DFT results

According to DFT-LDA, TiNb2 (Cmcm) has a density of states within about 0.2 eV of the Fermi level of 1.507 states/eV per atom.